Tl2ClI, sheet; DFT (PBE) (remark: doubtful); valence band maximum below the vacuum level: 5.08 eV